DFT results

monoclinic Sb8Te3 in C2/m by r2SCAN+D3(BJ) -> D(E) averaged from about 0.4 eV below to about 0.4 eV above E_F 0.159 states/eV per atom